{"compound": "SrScB3O7", "space_group": "Cmme", "method": "DFT-r2SCAN", "ΔEf [eV/atom]": -3.04}
{"compound": "BaBeSi", "space_group": "P63/mmc", "method": "DFT-PBE", "ΔEf [eV/atom]": -0.17}
{"compound": "CaMn2O5", "space_group": "C2/m", "method": "r2SCAN+U", "ΔEf [eV/atom]": -2.10}
{"compound": "Ca3La8N9H2", "space_group": "P-1", "method": "r2SCAN+rVV10", "ΔEf [eV/atom]": -1.38}
{"compound": "NdNi2Sb2", "space_group": "Pnma", "system": "no spin", "method": "DFT-r2SCAN", "ΔEf [eV/atom]": -0.68}
{"compound": "InAlS2", "space_group": "C2/c", "method": "r2SCAN+rVV10", "ΔEf [eV/atom]": -0.95}
{"compound": "Ni4SiP", "space_group": "P-6", "method": "DFT-r2SCAN", "ΔEf [eV/atom]": -0.52}
{"compound": "La3Ni2IrAl3", "space_group": "P-62m", "method": "DFT-r2SCAN", "ΔEf [eV/atom]": -0.62}
{"compound": "potassium cyanamide", "space_group": "C2/m", "method": "DFT-r2SCAN", "ΔEf [eV/atom]": -0.60}
{"compound": "Nb2CSe2", "space_group": "R-3m", "method": "r2SCAN+rVV10", "ΔEf [eV/atom]": -0.89}
{"compound": "AcPt2Ge2", "space_group": "I4/mmm", "method": "DFT-r2SCAN", "ΔEf [eV/atom]": -0.95}
{"compound": "KZr2Se4", "space_group": "P2/m", "method": "DFT-PBE", "ΔEf [eV/atom]": -1.43}
{"compound": "Ba2CuO2Cl", "space_group": "R-3m", "method": "r2SCAN+rVV10", "ΔEf [eV/atom]": -2.38}
{"compound": "Ru4SiP", "space_group": "Pmn21", "method": "DFT-r2SCAN", "ΔEf [eV/atom]": -0.43}
{"compound": "Ca3Pd2", "space_group": "R-3", "method": "DFT-r2SCAN", "ΔEf [eV/atom]": -0.62}
{"compound": "TbRu2Al2B", "space_group": "P4/mmm", "method": "DFT-r2SCAN", "ΔEf [eV/atom]": -0.70}
{"compound": "Sr4Ca2Se3Cl6", "space_group": "C2/m", "method": "r2SCAN+rVV10", "ΔEf [eV/atom]": -2.65}
{"compound": "Cs3BiV2O8", "space_group": "P-3m1", "method": "BEEF-vdW", "ΔEf [eV/atom]": -2.18}
{"compound": "CsBaF3", "space_group": "Pnma", "method": "r2SCAN+rVV10", "ΔEf [eV/atom]": -3.63}
{"compound": "V3Cu11Sb2", "space_group": "P4mm", "method": "DFT-r2SCAN", "ΔEf [eV/atom]": 0.02}
{"compound": "CaPtSi", "space_group": "I41md", "method": "DFT-r2SCAN", "ΔEf [eV/atom]": -1.05}
{"compound": "Eu2YO4Br", "space_group": "R-3m", "method": "DFT-r2SCAN", "ΔEf [eV/atom]": -3.12}
{"compound": "Tl2U2O7", "space_group": "Imma", "method": "DFT-PBEsol", "ΔEf [eV/atom]": -2.47}
{"compound": "CaThSi2", "space_group": "Pmmn", "method": "r2SCAN+rVV10", "ΔEf [eV/atom]": -0.66}
{"compound": "K2NiF4", "space_group": "I4/mmm", "method": "r2SCAN+rVV10", "ΔEf [eV/atom]": -2.77}
{"compound": "TlCuI2", "space_group": "I-4m2", "method": "HSE06+D3", "ΔEf [eV/atom]": -0.45}
{"compound": "Pb3CdF8", "space_group": "Pm-3m", "method": "DFT-r2SCAN", "ΔEf [eV/atom]": -2.53}
{"compound": "BaLa3Ru2", "space_group": "P6/mmm", "method": "DFT-r2SCAN", "ΔEf [eV/atom]": -0.13}
{"compound": "SrCaSeCl2", "space_group": "P3m1", "method": "r2SCAN+rVV10", "ΔEf [eV/atom]": -2.62}
{"compound": "Li4ZnBeO4", "space_group": "I222", "method": "DFT-r2SCAN", "ΔEf [eV/atom]": -2.03}
{"compound": "Ga2SnO4Cl2", "space_group": "C2/m", "method": "r2SCAN+rVV10", "ΔEf [eV/atom]": -1.79}
{"compound": "Ti4MoSn3", "space_group": "P-31m", "method": "DFT-r2SCAN", "ΔEf [eV/atom]": -0.30}